Calculated properties

wurtzite GaN in P63mc, As on N's site next to Mn on Ga's site, charge +1, spin 3/2, about Cs symmetry
functional: PBEsol on HSE06 geometries
total net spin on arsenic atoms: -0.07 electrons
total net spin on gallium atoms: 0.13 electrons
total net spin on manganese atoms: 2.73 electrons
total net spin on nitrogen atoms: 0.21 electrons

zinc-blende GaAs in F-43m, vanadium (V, which isn't a vacancy) on Ga's site, charge -1, spin 3/2, about C3v symmetry
functional: DD-PBE0 on HSE06 geometries
total net spin on arsenic atoms: 0.09 electrons
total net spin on gallium atoms: 0.25 electrons
total net spin on vanadium atoms: 2.66 electrons

C in Fd-3m, As on C's site next to interstitial C, charge +2, spin 1/2, about Cs symmetry
functional: DD-PBE0 on HSE06 geometries
total net spin on arsenic atoms: 0.02 electrons
total net spin on carbon atoms: 0.98 electrons